First-principles data

crystal; system; functional; remark; quadrupole coupling C_Q of ¹⁷O [MHz]
reduced-density amorphous InGaZnO₄ (ρ = 5.24 g cm⁻³); "O atom (bonded to 2 In and 1 Ga; 3.77 Å from the defect) at an O vacancy (charge 0; the missing O was bonded to 1 In, 1 Ga and 1 Zn; nearest metals In at 1.4 Å, Ga at 1.4 Å, Zn at 2.6 Å, Zn at 3.4 Å and Zn at 3.5 Å)"; HSE06 on r2SCAN geometries; "such values missed their lab check; a learned potential made the glass"; 5.74